DFT results

We ran LAK on r2SCAN geometries on an O atom (bonded to 1 In and 2 Ga; 2.66 Å from the defect) at an O vacancy holding one H (charge +1; as H on metal; the missing O was bonded to 1 In, 1 Ga and 2 Zn; nearest metals In at 2.0 Å, Zn at 2.1 Å, Zn at 2.3 Å, Ga at 2.5 Å and In at 3.6 Å) in amorphous In-Ga-Zn oxide (In:Ga:Zn = 3:2:1) (remark: such values missed their lab check; a learned potential made the glass; includes a lasting rearrangement of the glass; the sign means little, as η is near 1) and found that its electric quadrupole coupling constant C_Q of the O-17 nucleus is -4.69 MHz. When an O atom (bonded to 3 Ga; 3.09 Å from the defect) at an O vacancy (charge 0; the missing O was bonded to 3 Ga; nearest metals Ga at 1.4 Å, Ga at 1.5 Å, Ga at 2.8 Å, Ga at 3.2 Å and Ga at 3.3 Å) in amorphous Ga2O3 is calculated with HSE06 on r2SCAN geometries (remark: such values missed their lab check; a learned potential made the glass), the electric quadrupole coupling constant C_Q of the O-17 nucleus is 5.75 MHz. We ran LAK on r2SCAN geometries on an O atom (bonded to 1 In and 2 Ga; 2.91 Å from the defect) at an O vacancy with one H 2.1 Å away (charge -1; as H on metal; the missing O was bonded to 3 Ga; the metals nearest to the vacant site are Ga at 1.7 Å, In at 1.7 Å, Ga at 2.7 Å, Ga at 3.3 Å and Ga at 3.4 Å) in a-In-Ga-O (cation ratio In:Ga = 1:1) (remark: such values missed their lab check; a learned potential made the glass; metals trap two of the electrons, and in HSE06 such forms are almost never as stable as charge +1; includes a lasting rearrangement of the glass) and found that its electric quadrupole coupling constant C_Q of the O-17 nucleus is 5.22 MHz. We ran LAK on r2SCAN geometries on an O atom (neighbours In at 2.05 Å (which has 5 O), In at 2.06 Å (5 O), In at 2.14 Å (5 O); 2.54 Å from the defect) at an O vacancy with one H 3.5 Å away (charge -1; as H on metal; the missing O was bonded to 3 In and 1 Zn; the metals nearest to the vacant site are In at 1.9 Å, In at 2.2 Å, In at 2.2 Å, In at 2.4 Å and Zn at 2.9 Å) in amorphous In-Ga-Zn oxide (In:Ga:Zn = 4:2:3) (remark: such values missed their lab check; a learned potential made the glass; it may ionize in a larger cell; metals trap two of the electrons, and in HSE06 such forms are almost never as stable as charge +1) and found that its electric quadrupole coupling constant C_Q of the O-17 nucleus is 2.77 MHz and its EFG asymmetry parameter η is 0.23. When an O atom (neighbours In at 1.99 Å (which has 4 O), In at 2.15 Å (5 O), In at 2.21 Å (5 O); 1.94 Å from the defect) at an O vacancy (charge +2; the missing O was bonded to 3 In; nearest metals In at 1.9 Å, In at 2.0 Å, In at 2.2 Å, In at 3.7 Å and In at 3.9 Å) in a-In-Zn-O (cation ratio In:Zn = 5:1) is calculated with DFT (r2SCAN) (remark: such values missed their lab check; a learned potential made the glass), the electric quadrupole coupling constant C_Q of the O-17 nucleus is 6.65 MHz and the EFG asymmetry parameter η is 0.15. We ran LAK on r2SCAN geometries on an O atom (of a hydroxyl; neighbours Ga at 1.90 Å (which has 4 O), Ga at 1.91 Å (4 O); H at 0.973 Å; 0.97 Å from the defect) at an O vacancy holding two H (charge +2; as one H on metal and a hydroxyl; the missing O was bonded to 2 Ga and 1 Zn; nearest metals Ga at 1.8 Å, Ga at 2.1 Å, Zn at 2.5 Å, Ga at 2.9 Å and Ga at 3.1 Å) in a-Ga-Zn-O (cation ratio Ga:Zn = 5:1) (remark: such values missed their lab check; a learned potential made the glass) and found that its electric quadrupole coupling constant C_Q of the O-17 nucleus is 6.90 MHz and its EFG asymmetry parameter η is 0.83. We ran HSE06 on r2SCAN geometries on an O atom (bonded to 1 In, 1 Ga and 1 Zn at 1.89 to 2.09 Å) in amorphous In-Ga-Zn oxide (In:Ga:Zn = 2:3:1) (defect-free, quenched sample 7) (remark: such values missed their lab check; a learned potential made the glass) and found that its electric quadrupole coupling constant C_Q of the O-17 nucleus is -4.24 MHz. We ran DFT (r2SCAN) on an O atom (bonded to 1 In and 3 Zn at 1.91 to 2.17 Å) in a-In-Zn-O (cation ratio In:Zn = 1:1) (sample 5, generated by quenching, no defect introduced) (remark: such values missed their lab check; a learned potential made the glass) and found that its electric quadrupole coupling constant C_Q of the O-17 nucleus is 1.81 MHz and its EFG asymmetry parameter η is 0.65. We ran HSE06 on r2SCAN geometries on an O atom (bonded to 1 Ga and 3 Zn; 3.68 Å from the defect) at interstitial H (charge +1; as a hydroxyl; nearest metals Zn at 2.4 Å, Zn at 2.5 Å, Zn at 2.5 Å, Zn at 2.6 Å and Zn at 2.8 Å) in a-Ga-Zn-O (cation ratio Ga:Zn = 1:5) (remark: such values missed their lab check; a learned potential made the glass; includes a lasting rearrangement of the glass) and found that its electric quadrupole coupling constant C_Q of the O-17 nucleus is 1.79 MHz. We ran HSE06 on r2SCAN geometries on an O atom (bonded to 1 In and 2 Ga; 3.48 Å from the defect) at an O vacancy holding two H (charge 0; as two H on metals; the missing O was bonded to 2 Ga and 1 Zn; nearest metals Zn at 1.7 Å, Ga at 1.9 Å, Ga at 2.1 Å, Ga at 3.1 Å and Zn at 3.3 Å) in amorphous multicomponent oxide with In, Ga and Zn cations in a mole ratio of 1:2:1 (remark: such values missed their lab check; a learned potential made the glass) and found that its electric quadrupole coupling constant C_Q of the O-17 nucleus is 5.18 MHz. We ran LAK on r2SCAN geometries on an O atom (bonded to 3 In and 1 Ga; 2.73 Å from the defect) at an O vacancy (charge +2; the missing O was bonded to 3 In and 1 Ga; nearest metals In at 2.2 Å, Ga at 2.2 Å, In at 2.3 Å, In at 2.5 Å and In at 3.3 Å) in a-In-Ga-O (cation ratio In:Ga = 3:1) (remark: such values missed their lab check; a learned potential made the glass; the structure isn't a minimum in HSE06) and found that its electric quadrupole coupling constant C_Q of the O-17 nucleus is 1.96 MHz. When an O atom (bonded to 2 In and 2 Ga; 3.89 Å from the defect) at an O vacancy (charge +2; the missing O was bonded to 3 In and 1 Ga; nearest metals In at 2.3 Å, Ga at 2.4 Å, In at 2.5 Å, In at 3.2 Å and Ga at 3.5 Å) in a-In-Ga-O (cation ratio In:Ga = 2:1) is calculated with HSE06 on r2SCAN geometries (remark: such values missed their lab check; a learned potential made the glass), the electric quadrupole coupling constant C_Q of the O-17 nucleus is 3.16 MHz. When an O atom (bonded to 1 In, 1 Ga and 1 Zn; 2.94 Å from the defect) at interstitial H (charge -1; as a hydroxyl; nearest metals Zn at 2.3 Å, Zn at 2.5 Å, Ga at 2.6 Å, Ga at 2.6 Å and Zn at 2.7 Å) in amorphous multicomponent oxide with In, Ga and Zn cations in a mole ratio of 1:3:6 is calculated with DFT (r2SCAN) (remark: such values missed their lab check; a learned potential made the glass; it may ionize in a larger cell; metals trap two of the electrons, and in HSE06 such forms are almost never as stable as charge +1), the electric quadrupole coupling constant C_Q of the O-17 nucleus is 5.52 MHz and the EFG asymmetry parameter η is 0.77. When an O atom (bonded to 2 In and 1 Ga; 3.15 Å from the defect) at interstitial H (charge -1; as a hydroxyl; nearest metals Ga at 2.4 Å, In at 2.5 Å, In at 2.6 Å, Ga at 2.9 Å and In at 3.1 Å) in amorphous multicomponent oxide with In, Ga and Zn cations in a mole ratio of 3:1:1 is calculated with HSE06 on r2SCAN geometries (remark: such values missed their lab check; a learned potential made the glass; it may ionize in a larger cell; metals trap two of the electrons, and in HSE06 such forms are almost never as stable as charge +1; includes a lasting rearrangement of the glass), the electric quadrupole coupling constant C_Q of the O-17 nucleus is 4.05 MHz. We ran DFT (r2SCAN) on an O atom (bonded to 2 Ga and 1 Zn at 1.84 to 2.04 Å) in a-Ga-Zn-O (cation ratio Ga:Zn = 2:1) (sample 7, generated by quenching, no defect introduced) (remark: such values missed their lab check; a learned potential made the glass) and found that its electric quadrupole coupling constant C_Q of the O-17 nucleus is 5.29 MHz and its EFG asymmetry parameter η is 0.49. When an O atom (bonded to 1 In and 2 Zn; to 1 In and 3 Zn without the defect; 1.60 Å from the defect) at interstitial H (charge -1; as a hydroxyl; nearest metals Zn at 2.4 Å, Zn at 2.5 Å, Zn at 2.7 Å, Zn at 2.8 Å and Zn at 2.8 Å) in amorphous In-Zn oxide (In:Zn = 1:5) is calculated with HSE06 on r2SCAN geometries (remark: such values missed their lab check; a learned potential made the glass; it may ionize in a larger cell; metals trap two of the electrons, and in HSE06 such forms are almost never as stable as charge +1), the electric quadrupole coupling constant C_Q of the O-17 nucleus is -3.70 MHz.